* monoclinic ZrO2 (P21/c), Mn on Zr's site, charge -1, spin 2, about C1 symmetry, nucleus: O with 2 Zr at 2.00 to 2.08 Å and 1 Mn at 2.18 Å, 2.18 Å from the atom with the most spin: r²SCAN on HSE06 geometries (remark: in a test radical the isotropic part was over 25% off the all-electron value) isotropic ¹⁷O hyperfine coupling a -14.7 MHz, axial ¹⁷O hyperfine coupling b (A∥ = a + 2b) -1.94 MHz
* baddeleyite-type hafnium dioxide, pair made of sulfur substituting for oxygen and barium substituting for hafnium, charge -1, spin 1/2, on the O site with 3 Hf at a mean 2.08 Å, about C1 symmetry, nucleus: O with 4 Hf at 2.14 to 2.29 Å, 2.89 Å from the atom with the most spin: DD-PBE0 on HSE06 geometries (remark: this charge is never the stable one) isotropic ¹⁷O hyperfine coupling a -5.80 MHz, axial ¹⁷O hyperfine coupling b (A∥ = a + 2b) -2.05 MHz, quadrupole coupling eQVzz/h of ¹⁷O -1.11 MHz, net spin on the atom (in its Voronoi cell) 0.012 electrons